Computed values

r2SCAN+rVV10 predicts that the band of the Si-O stretch of OH bonded to Si (mixed with the motion of the slab's own bonds; bend of OH bonded to Si; the lower in wavenumber of 2 such; one mode per cell) at the reacting site after the step O-H* + SiH3(NiPr2) → O-SiH3* + HNiPr2 on amorphous SiO₂ with 4.1 OH/nm² (cell area 1.5 nm²) (remark: not checked against measurements; one small patch, and a learned potential made the glass; the product may have lower forms) has an out-of-plane IR intensity per cell of 3.1 km/mol.